Simulation summary

Within MACE-MPA-0 (machine-learned potential), neutral aluminum on the arsenic site in wurtzite aluminum arsenide (space group P6₃mc) (72-atom cell, Al-rich growth conditions) is found to have a ΔEf of 1.5 eV.
Within PET-OMAD-S (machine-learned potential), neutral silicon on the germanium site (site 2 of 4) in GeSi₂ (space group P3m1) (36-atom cell, Si-rich growth conditions) is found to have a ΔEf of 0.0 eV.
Within PBEsol+D3(BJ), a neutral hydrogen vacancy in Na₂H (space group P3̄m1) (27-atom cell, H-rich growth conditions) (remark: doubtful: it includes the strain energy of another functional's geometry) is found to have a ΔEf of 0.4 eV.
A neutral oxygen vacancy (next to 2 Ga and 2 Y) in GaYO₃ (space group R32) (40-atom simulation cell, with respect to the elemental phases) was studied in PBEsol, where its ΔEf equals 5.5 eV.
Within PET-OMAD-S (machine-learned potential), neutral interstitial hydrogen in GeSi₃ (space group P1) (24-atom cell, Si-rich growth conditions) is found to have a ΔEf of 1.3 eV.
A neutral selenium vacancy in a sheet of WSSe (36-atom simulation cell, with respect to the elemental phases) was studied in PBEsol, where its ΔEf equals 2.5 eV.
Within PBE+D3(BJ), a neutral silicon vacancy in Be₂GeSiAs₄ (space group I4̄) (40-atom simulation cell, with respect to the elemental phases) is found to have a ΔEf of 3.5 eV.
A neutral tungsten vacancy (site 3 of 4) in W₄VGe₃Si₇ (space group Cm) (30-atom simulation cell, with respect to the elemental phases) was studied in MS2 (remark: doubtful: it includes the strain energy of another functional's geometry), where its ΔEf equals 3.3 eV.